At the HSE06 hybrid DFT level, BaCaTi2O6 [R3] shows a mean atomic volume of 12.2 Å^3/atom.